N on O's site in β-Ga2O3 [C2/m] (charge +2, spin 1/2, on the O site with 3 Ga at a mean 1.91 Å, about C1 symmetry, nucleus: Ga with 3 O at 1.81 to 1.84 Å and 1 N at 1.95 Å, 1.95 Å from the atom with the most spin) was studied in PBEsol on HSE06 geometries, where its CQ(⁶⁹Ga) equals 18.4 MHz and its net spin within the atom's Voronoi cell equals 0.003 electrons. Sb on Si's site in Si2N2O [Cmc21] (charge 0, spin 1/2, about C1 symmetry, nucleus: Sb with 1 O at 1.98 Å and 3 N at 1.99 to 2.02 Å, part of the defect and with the most spin) was studied in HSE06 hybrid DFT, where its f component of the site's PAW-sphere spin magnetisation equals 0.018 electrons. Substitutional magnesium on the hafnium site complexed with substitutional silicon on the hafnium site (Mg_Hf–Si_Hf) in monoclinic hafnium oxide [No. 14] (charge -2, atom: Mg with 6 O at 1.98 to 2.19 Å, part of the defect) was studied in HSE06 ΔSCF on r2SCAN geometries (remark: such values missed their lab check, which had only other elements; the frozen core may make Mg's shifts 10 to 20% too large), where its Mg 2p BE shift referenced to the magnesium-on-hafnium defect with charge -2 equals -0.17 eV. Se on Pt's site in free-standing monolayer 1T-PtSe2 was studied in HSE06 hybrid DFT (remark: such sites, shapes and spins missed their lab check), where its spin magnetic moment per supercell, charge state +1 equals 1 μB and its spin magnetic moment per supercell, charge state 0 equals 0.0 μB.